Computed values

[ωB97M-V//ωB97X-D3(BJ)] the gas-phase dissociative ionization e⁻ + LaH(tBu)2 → LaH(tBu)⁺ (rearranged) + tBu + 2 e⁻ (remark: not checked against measurements): 0 K thermochemical limit for the reaction = 7.25 eV
[PBE0-D3(BJ)//ωB97X-D3(BJ)] gas-phase dissociative ionization e⁻ + Co(acac)(CO) → Co(acac) + CO⁺ + 2 e⁻, acac: acetylacetonato (remark: not checked against measurements): 0 K thermochemical limit for the reaction = 15.93 eV
[B2GP-PLYP-D3(BJ)//ωB97X-D3(BJ)] gas-phase dissociative ionization e⁻ + Mo(NMe2) → Mo + NMe2⁺ (rearranged) + 2 e⁻ (remark: not checked against measurements): 0 K thermochemical limit for the reaction = 8.06 eV
[ωB97M-V//ωB97X-D3(BJ)] gas-phase ion-pair formation e⁻ + SiCl(NMe2) → SiCl⁻ + NMe2⁺ (rearranged) + e⁻ (remark: not checked against measurements): 0 K thermochemical limit for the reaction = 8.72 eV
[ωB97M-V//ωB97X-D3(BJ)] gas-phase dissociative ionization e⁻ + CoCp(CO)(OH2) → Co(CO)(OH2) + Cp⁺ + 2 e⁻ (remark: not checked against measurements; a ground state's spin is unsure): 0 K thermochemical limit for the reaction = 11.38 eV
[CCSD(T)//ωB97X-D3(BJ)] gas-phase dissociative electron attachment e⁻ + TaCl3(NMe2) → TaCl3 + NMe2⁻ (remark: not checked against measurements; a ground state's spin is unsure): 0 K thermochemical limit for the reaction = 3.31 eV
[CCSD(T)//ωB97X-D3(BJ)] the gas-phase dissociative ionization e⁻ + SiMe3(OtBu) → SiMe2(OtBu) + CH3⁺ + 2 e⁻ (remark: not checked against measurements): 0 K thermochemical limit for the reaction = 13.76 eV
[B2GP-PLYP-D3(BJ)//ωB97X-D3(BJ)] gas-phase dissociative ionization e⁻ + Sn(NMe2)4 → Sn(NMe2)3 + NMe2⁺ (rearranged) + 2 e⁻ (remark: not checked against measurements): 0 K thermochemical limit for the reaction = 8.13 eV
[B2GP-PLYP-D3(BJ)//ωB97X-D3(BJ)] the gas-phase dissociative ionization e⁻ + Mo(CO)5(NMe3) → Mo(CO)4(NMe3) + CO⁺ + 2 e⁻ (remark: not checked against measurements): 0 K thermochemical limit for the reaction = 15.58 eV
[r2SCAN-D4//ωB97X-D3(BJ)] the gas-phase dissociative ionization e⁻ + Te(NMe2) → Te + NMe2⁺ (rearranged) + 2 e⁻ (remark: not checked against measurements): 0 K thermochemical limit for the reaction = 7.78 eV
[PBE0-D3(BJ)//ωB97X-D3(BJ)] gas-phase dissociative electron attachment e⁻ + TeCl(OSiMe3) → Te(OSiMe3) + Cl⁻ (remark: not checked against measurements): 0 K thermochemical limit for the reaction = -0.78 eV
[ωB97M-V//ωB97X-D3(BJ)] gas-phase dissociative electron attachment e⁻ + ScCp2(SH) → ScCp(SH)⁻ + Cp (remark: not checked against measurements; a ground state's spin is unsure): 0 K thermochemical limit for the reaction = 3.67 eV